First-principles data

Formula	System	Method	Remark	Core-level O 1s binding-energy shift (relative to O bonded to 2 H in gaseous H2O) [eV]
amorphous InGaZnO4 bearing 6.9 OH groups per square nanometer	O atom (in C2H7InNO; bonded to H and In; accepting an H bond from O, donating an H bond to O) of the adsorbed product of the step O-In(NMe2)2* + H2O → O-In(NMe2)(OH)* + HNMe2 (earlier: In(NMe2)3 monomer binds at O-H and loses NMe2 as HNMe2), θ = 0.86 nm⁻²	HSE06 ΔSCF on r2SCAN+rVV10 geometries	not checked against measurements; one small patch, and a learned potential made the glass; the surface is metastable, as it has a lower form; the product may have lower forms	-3.56